At the r2SCAN+U level, Co₄O₅Zn (space group I4̄) shows a maximal altermagnetic spin-splitting energy of 0.14 eV, an avg. altermagnetic splitting ΔE_avg of 0.022 eV and an energy by which the lowest altermagnetic ordering is favored over its best non-AM competitor of 0.2 meV per magnetic atom.

According to r²SCAN, LaLiO₆Tc₂ (space group R32) has a maximal altermagnetic spin-splitting energy of 0.15 eV and an energy by which the lowest altermagnetic ordering is favored over its best non-AM competitor of 76.0 meV per magnetic atom.

At the r2SCAN+U level, F₆Fe₂Mn (space group P4₂/mnm) shows a maximal altermagnetic spin-splitting energy of 0.37 eV, an avg. altermagnetic splitting ΔE_avg of 0.046 eV and an energy by which the lowest altermagnetic ordering is favored over its best non-AM competitor of 7.1 meV per magnetic atom.

According to r2SCAN+U+rVV10, Br₃FeTl (space group Pnma) has a maximal altermagnetic spin-splitting energy of 0.09 eV, an avg. altermagnetic splitting ΔE_avg of 0.006 eV and an energy by which the lowest altermagnetic ordering is favored over its best non-AM competitor of 0.2 meV per magnetic atom.

According to r2SCAN+rVV10, C₂CuN₄Ni (space group P2₁/c) has a maximal altermagnetic spin-splitting energy of 0.35 eV, an avg. altermagnetic splitting ΔE_avg of 0.082 eV and an energy by which the lowest altermagnetic ordering is favored over its best non-AM competitor of 9.0 meV per magnetic atom.

At the r2SCAN+U level, Br₂OV₂ (space group I4/mmm) shows a maximal altermagnetic spin-splitting energy of 1.40 eV, an avg. altermagnetic splitting ΔE_avg of 0.516 eV and an energy by which the lowest altermagnetic ordering is favored over its best non-AM competitor of 0.4 meV per magnetic atom.

According to r2SCAN+U, Fe4SiO5(PO4)F (space group C2) has a maximal altermagnetic spin-splitting energy of 0.31 eV, an avg. altermagnetic splitting ΔE_avg of 0.114 eV and an energy by which the lowest altermagnetic ordering is favored over its best non-AM competitor of 6.7 meV per magnetic atom.

According to r2SCAN+U, cobalt trifluoride (space group I4₁/amd) has a maximal altermagnetic spin-splitting energy of 0.33 eV, an avg. altermagnetic splitting ΔE_avg of 0.045 eV and an energy by which the lowest altermagnetic ordering is favored over its best non-AM competitor of 11.5 meV per magnetic atom.